First-principles data

HSE06 with spin–orbit coupling predicts that conduction electrons in isokite (CaMg(PO4)F) has a Seebeck coefficient at 600 K (doping 1e+18 per cm³) of -493 μV/K, a Seebeck coefficient at 600 K (doping 1e+19 per cm³) of -298 μV/K and a Seebeck coefficient at 600 K (doping 1e+20 per cm³) of -124 μV/K.
HSE06 with spin–orbit coupling gives conduction electrons in ordered SnTe0.25S0.75 in Pm, #6 a Seebeck coefficient at 600 K (doping 1e+18 per cm³) of -568 μV/K, a Seebeck coefficient at 600 K (doping 1e+19 per cm³) of -389 μV/K, a Seebeck coefficient at 600 K (doping 1e+20 per cm³) of -204 μV/K and a Seebeck coefficient at 600 K (doping 1e+21 per cm³) of -86 μV/K.
r²SCAN with spin–orbit coupling predicts that conduction electrons in NaAlP2S6 in Fdd2, #43 has a Seebeck coefficient at 600 K (doping 1e+18 per cm³) of -616 μV/K, a Seebeck coefficient at 600 K (doping 1e+19 per cm³) of -418 μV/K, a Seebeck coefficient at 600 K (doping 1e+20 per cm³) of -225 μV/K and a Seebeck coefficient at 600 K (doping 1e+21 per cm³) of -61 μV/K.
r²SCAN with spin–orbit coupling gives electrons in Bi2OS2 in Cmc21 (remark: The undoped crystal's own electrons and holes change the coefficient by 10 μV/K or more up to 10¹⁸ per cm³ at 900 K, and the second set's often at heavier doping and lower temperature too. Those values hang on the gap, and on giving electrons and holes the same relaxation time. r2SCAN usually makes a gap too narrow. HSE06 gives these bands a gap of 1.29 eV) a Seebeck coefficient at 600 K (doping 1e+18 per cm³) of -470 μV/K, a Seebeck coefficient at 600 K (doping 1e+19 per cm³) of -277 μV/K, a Seebeck coefficient at 600 K (doping 1e+20 per cm³) of -122 μV/K and a Seebeck coefficient at 600 K (doping 1e+21 per cm³) of -82 μV/K.
HSE06 with spin–orbit coupling gives conduction electrons in AgNb3O8 (silver niobium oxide) in Ibam, #72 a Seebeck coefficient at 600 K (doping 1e+18 per cm³) of -684 μV/K, a Seebeck coefficient at 600 K (doping 1e+19 per cm³) of -486 μV/K, a Seebeck coefficient at 600 K (doping 1e+20 per cm³) of -289 μV/K and a Seebeck coefficient at 600 K (doping 1e+21 per cm³) of -107 μV/K.
r²SCAN with spin–orbit coupling predicts that holes in Mg3ZnS4 in P-43m has a Seebeck coefficient at 600 K (doping 1e+18 per cm³) of 769 μV/K, a Seebeck coefficient at 600 K (doping 1e+19 per cm³) of 570 μV/K, a Seebeck coefficient at 600 K (doping 1e+20 per cm³) of 374 μV/K and a Seebeck coefficient at 600 K (doping 1e+21 per cm³) of 187 μV/K.
r²SCAN with spin–orbit coupling gives valence-band holes in ordered Mg0.5Zn0.5Te0.5Se0.5 in R3m, #160 a Seebeck coefficient at 600 K (doping 1e+18 per cm³) of 525 μV/K, a Seebeck coefficient at 600 K (doping 1e+19 per cm³) of 329 μV/K, a Seebeck coefficient at 600 K (doping 1e+20 per cm³) of 149 μV/K and a Seebeck coefficient at 600 K (doping 1e+21 per cm³) of 51 μV/K.
r²SCAN with spin–orbit coupling predicts that valence-band holes in half-Heusler TiIrAs (remark: The undoped crystal's own electrons and holes change the coefficient by 10 μV/K or more up to 10¹⁸ per cm³ at 900 K, and the second set's often at heavier doping and lower temperature too. Those values hang on the gap, and on giving electrons and holes the same relaxation time. r2SCAN usually makes a gap too narrow. HSE06 gives these bands a gap of 1.42 eV) has a Seebeck coefficient at 600 K (doping 1e+18 per cm³) of 634 μV/K, a Seebeck coefficient at 600 K (doping 1e+19 per cm³) of 436 μV/K, a Seebeck coefficient at 600 K (doping 1e+20 per cm³) of 248 μV/K and a Seebeck coefficient at 600 K (doping 1e+21 per cm³) of 114 μV/K.
HSE06 with spin–orbit coupling gives conduction electrons in LaAgO2 (lanthanum silver oxide) in R-3m, #166 a Seebeck coefficient at 600 K (doping 1e+18 per cm³) of -668 μV/K, a Seebeck coefficient at 600 K (doping 1e+19 per cm³) of -470 μV/K, a Seebeck coefficient at 600 K (doping 1e+20 per cm³) of -276 μV/K and a Seebeck coefficient at 600 K (doping 1e+21 per cm³) of -109 μV/K.
HSE06 with spin–orbit coupling predicts that holes in SrAl2Sb2 in R-3m has a Seebeck coefficient at 600 K (doping 1e+18 per cm³) of 96 μV/K, a Seebeck coefficient at 600 K (doping 1e+19 per cm³) of 186 μV/K and a Seebeck coefficient at 600 K (doping 1e+20 per cm³) of 71 μV/K.
r²SCAN with spin–orbit coupling gives conduction electrons in BaAu2F12 (barium gold fluoride) in P-4m2, #115 a Seebeck coefficient at 600 K (doping 1e+18 per cm³) of -732 μV/K, a Seebeck coefficient at 600 K (doping 1e+19 per cm³) of -533 μV/K, a Seebeck coefficient at 600 K (doping 1e+20 per cm³) of -336 μV/K and a Seebeck coefficient at 600 K (doping 1e+21 per cm³) of -146 μV/K.
r²SCAN with spin–orbit coupling gives conduction electrons in Ag2SO3 in P21/c, #14 a Seebeck coefficient at 600 K (doping 1e+18 per cm³) of -730 μV/K, a Seebeck coefficient at 600 K (doping 1e+19 per cm³) of -532 μV/K, a Seebeck coefficient at 600 K (doping 1e+20 per cm³) of -334 μV/K and a Seebeck coefficient at 600 K (doping 1e+21 per cm³) of -138 μV/K.
r²SCAN with spin–orbit coupling predicts that valence-band holes in Pb2TeO5 in C2/c, #15 has a Seebeck coefficient at 600 K (doping 1e+18 per cm³) of 746 μV/K, a Seebeck coefficient at 600 K (doping 1e+19 per cm³) of 548 μV/K, a Seebeck coefficient at 600 K (doping 1e+20 per cm³) of 351 μV/K and a Seebeck coefficient at 600 K (doping 1e+21 per cm³) of 165 μV/K.
r²SCAN with spin–orbit coupling gives conduction electrons in Cu2ScInO4 (copper scandium indium oxide) in P-3m1, #164 (remark: The undoped crystal's own electrons and holes change the coefficient by 10 μV/K or more up to 10¹⁸ per cm³ at 900 K, and the second set's often at heavier doping and lower temperature too. Those values hang on the gap, and on giving electrons and holes the same relaxation time. r2SCAN usually makes a gap too narrow. HSE06 gives these bands a gap of 2.10 eV) a Seebeck coefficient at 600 K (doping 1e+18 per cm³) of -511 μV/K, a Seebeck coefficient at 600 K (doping 1e+19 per cm³) of -315 μV/K and a Seebeck coefficient at 600 K (doping 1e+20 per cm³) of -138 μV/K.
r²SCAN with spin–orbit coupling gives electrons in half-Heusler NbIrGe in F-43m (remark: The undoped crystal's own electrons and holes change the coefficient by 10 μV/K or more up to 10¹⁸ per cm³ at 900 K, and the second set's often at heavier doping and lower temperature too. Those values hang on the gap, and on giving electrons and holes the same relaxation time. HSE06 gives these bands a gap of 1.27 eV) a Seebeck coefficient at 600 K (doping 1e+18 per cm³) of -520 μV/K, a Seebeck coefficient at 600 K (doping 1e+19 per cm³) of -325 μV/K, a Seebeck coefficient at 600 K (doping 1e+20 per cm³) of -148 μV/K and a Seebeck coefficient at 600 K (doping 1e+21 per cm³) of -57 μV/K.
HSE06 with spin–orbit coupling gives conduction electrons in CaCu2S2 (calcium copper sulfide) in P-3m1, #164 a Seebeck coefficient at 600 K (doping 1e+18 per cm³) of -397 μV/K, a Seebeck coefficient at 600 K (doping 1e+19 per cm³) of -209 μV/K and a Seebeck coefficient at 600 K (doping 1e+20 per cm³) of -81 μV/K.
r²SCAN with spin–orbit coupling gives holes in Sr3Ta6Si4O26 in P-62m (remark: The holes are so heavy that they may hop rather than move in bands, which the calculation assumes) a Seebeck coefficient at 600 K (doping 1e+18 per cm³) of 806 μV/K, a Seebeck coefficient at 600 K (doping 1e+19 per cm³) of 608 μV/K, a Seebeck coefficient at 600 K (doping 1e+20 per cm³) of 409 μV/K and a Seebeck coefficient at 600 K (doping 1e+21 per cm³) of 205 μV/K.
r²SCAN with spin–orbit coupling gives valence-band holes in intermetallic Cs2In3 in I4/mmm, #139 (remark: The undoped crystal's own electrons and holes change the coefficient by 10 μV/K or more up to 10²⁰ per cm³ at 300 K, up to 10²⁰ at 600 K and up to 10²⁰ at 900 K, and the second set's often at heavier doping and lower temperature too. Those values, of which some even have their sign reversed, hang on the gap, and on giving electrons and holes the same relaxation time. r2SCAN can close a real gap. HSE06 gives these bands a gap of 0.16 eV) a Seebeck coefficient at 600 K (doping 1e+18 per cm³) of -76 μV/K, a Seebeck coefficient at 600 K (doping 1e+19 per cm³) of -68 μV/K, a Seebeck coefficient at 600 K (doping 1e+20 per cm³) of 43 μV/K and a Seebeck coefficient at 600 K (doping 1e+21 per cm³) of 46 μV/K.
r²SCAN with spin–orbit coupling predicts that conduction electrons in NaSn(C2O4)F·H2O in P-1, #2 (remark: The electrons are so heavy that they may hop rather than move in bands, which the calculation assumes) has a Seebeck coefficient at 600 K (doping 1e+18 per cm³) of -757 μV/K, a Seebeck coefficient at 600 K (doping 1e+19 per cm³) of -559 μV/K, a Seebeck coefficient at 600 K (doping 1e+20 per cm³) of -360 μV/K and a Seebeck coefficient at 600 K (doping 1e+21 per cm³) of -158 μV/K.
r²SCAN with spin–orbit coupling predicts that valence-band holes in In2TeS4 in I4/m, #87 has a Seebeck coefficient at 600 K (doping 1e+18 per cm³) of 791 μV/K, a Seebeck coefficient at 600 K (doping 1e+19 per cm³) of 592 μV/K, a Seebeck coefficient at 600 K (doping 1e+20 per cm³) of 394 μV/K and a Seebeck coefficient at 600 K (doping 1e+21 per cm³) of 195 μV/K.
HSE06 with spin–orbit coupling gives holes in Ca2GeO4 in Pnma a Seebeck coefficient at 600 K (doping 1e+18 per cm³) of 791 μV/K, a Seebeck coefficient at 600 K (doping 1e+19 per cm³) of 593 μV/K, a Seebeck coefficient at 600 K (doping 1e+20 per cm³) of 395 μV/K and a Seebeck coefficient at 600 K (doping 1e+21 per cm³) of 201 μV/K.
r²SCAN with spin–orbit coupling gives valence-band holes in RbCa2Nb3O10 (rubidium calcium niobium oxide) in P4/mmm, #123 a Seebeck coefficient at 600 K (doping 1e+18 per cm³) of 790 μV/K, a Seebeck coefficient at 600 K (doping 1e+19 per cm³) of 592 μV/K, a Seebeck coefficient at 600 K (doping 1e+20 per cm³) of 393 μV/K and a Seebeck coefficient at 600 K (doping 1e+21 per cm³) of 190 μV/K.
r²SCAN with spin–orbit coupling gives holes in ZnRh2Se4 in Fd-3m (remark: The undoped crystal's own electrons and holes change the coefficient by 10 μV/K or more up to 10¹⁹ per cm³ at 600 K and up to 10²⁰ at 900 K, and the second set's often at heavier doping and lower temperature too. Those values, of which some even have their sign reversed, hang on the gap, and on giving electrons and holes the same relaxation time. r2SCAN usually makes a gap too narrow. HSE06 gives these bands a gap of 1.17 eV) a Seebeck coefficient at 600 K (doping 1e+18 per cm³) of -279 μV/K, a Seebeck coefficient at 600 K (doping 1e+19 per cm³) of 478 μV/K, a Seebeck coefficient at 600 K (doping 1e+20 per cm³) of 384 μV/K and a Seebeck coefficient at 600 K (doping 1e+21 per cm³) of 186 μV/K.
HSE06 with spin–orbit coupling predicts that conduction electrons in Sr2HfS4 (strontium hafnium sulfide) in Pbam, #55 has a Seebeck coefficient at 600 K (doping 1e+18 per cm³) of -586 μV/K, a Seebeck coefficient at 600 K (doping 1e+19 per cm³) of -389 μV/K, a Seebeck coefficient at 600 K (doping 1e+20 per cm³) of -207 μV/K and a Seebeck coefficient at 600 K (doping 1e+21 per cm³) of -71 μV/K.
r²SCAN with spin–orbit coupling predicts that electrons in chalcostibite CuSbS2 in Pnma (remark: The undoped crystal's own electrons and holes change the coefficient by 10 μV/K or more up to 10¹⁸ per cm³ at 900 K, and the second set's often at heavier doping and lower temperature too. Those values hang on the gap, and on giving electrons and holes the same relaxation time. r2SCAN usually makes a gap too narrow. HSE06 gives these bands a gap of 1.60 eV) has a Seebeck coefficient at 600 K (doping 1e+18 per cm³) of -712 μV/K, a Seebeck coefficient at 600 K (doping 1e+19 per cm³) of -514 μV/K, a Seebeck coefficient at 600 K (doping 1e+20 per cm³) of -318 μV/K and a Seebeck coefficient at 600 K (doping 1e+21 per cm³) of -131 μV/K.
r²SCAN with spin–orbit coupling predicts that valence-band holes in Bi4V2O11 (bismuth vanadium oxide) in P-1, #2 has a Seebeck coefficient at 600 K (doping 1e+18 per cm³) of 742 μV/K, a Seebeck coefficient at 600 K (doping 1e+19 per cm³) of 544 μV/K, a Seebeck coefficient at 600 K (doping 1e+20 per cm³) of 346 μV/K and a Seebeck coefficient at 600 K (doping 1e+21 per cm³) of 154 μV/K.
HSE06 with spin–orbit coupling predicts that valence-band holes in Ba3Sc2F12 (barium scandium fluoride) in P4/mbm, #127 (remark: The holes are so heavy that they may hop rather than move in bands, which the calculation assumes) has a Seebeck coefficient at 600 K (doping 1e+18 per cm³) of 798 μV/K, a Seebeck coefficient at 600 K (doping 1e+19 per cm³) of 599 μV/K, a Seebeck coefficient at 600 K (doping 1e+20 per cm³) of 402 μV/K and a Seebeck coefficient at 600 K (doping 1e+21 per cm³) of 211 μV/K.
HSE06 with spin–orbit coupling predicts that valence-band holes in RbNaMgP2O7 in Cmc21, #36 has a Seebeck coefficient at 600 K (doping 1e+18 per cm³) of 777 μV/K, a Seebeck coefficient at 600 K (doping 1e+19 per cm³) of 578 μV/K, a Seebeck coefficient at 600 K (doping 1e+20 per cm³) of 379 μV/K and a Seebeck coefficient at 600 K (doping 1e+21 per cm³) of 175 μV/K.
r²SCAN with spin–orbit coupling gives valence-band holes in SnTeSe4 in P2/m, #10 (remark: The undoped crystal's own electrons and holes change the coefficient by 10 μV/K or more up to 10²⁰ per cm³ at 300 K, up to 10²⁰ at 600 K and up to 10²¹ at 900 K, and the second set's often at heavier doping and lower temperature too. Those values hang on the overlap, and on giving electrons and holes the same relaxation time. r2SCAN can close a real gap. HSE06 gives these bands a gap of 0.22 eV) a Seebeck coefficient at 600 K (doping 1e+18 per cm³) of 54 μV/K, a Seebeck coefficient at 600 K (doping 1e+19 per cm³) of 67 μV/K, a Seebeck coefficient at 600 K (doping 1e+20 per cm³) of 152 μV/K and a Seebeck coefficient at 600 K (doping 1e+21 per cm³) of 116 μV/K.
HSE06 with spin–orbit coupling gives electrons in BaGe4O9 in P321 a Seebeck coefficient at 600 K (doping 1e+18 per cm³) of -459 μV/K, a Seebeck coefficient at 600 K (doping 1e+19 per cm³) of -265 μV/K and a Seebeck coefficient at 600 K (doping 1e+20 per cm³) of -101 μV/K.
HSE06 with spin–orbit coupling predicts that conduction electrons in Sr2CaWO6 (strontium calcium tungsten oxide) in I4/m, #87 has a Seebeck coefficient at 600 K (doping 1e+18 per cm³) of -700 μV/K, a Seebeck coefficient at 600 K (doping 1e+19 per cm³) of -502 μV/K, a Seebeck coefficient at 600 K (doping 1e+20 per cm³) of -307 μV/K and a Seebeck coefficient at 600 K (doping 1e+21 per cm³) of -137 μV/K.
r²SCAN with spin–orbit coupling gives conduction electrons in Y2Mo4O15 (yttrium molybdenum oxide) in P21/c, #14 a Seebeck coefficient at 600 K (doping 1e+18 per cm³) of -705 μV/K, a Seebeck coefficient at 600 K (doping 1e+19 per cm³) of -507 μV/K, a Seebeck coefficient at 600 K (doping 1e+20 per cm³) of -309 μV/K and a Seebeck coefficient at 600 K (doping 1e+21 per cm³) of -115 μV/K.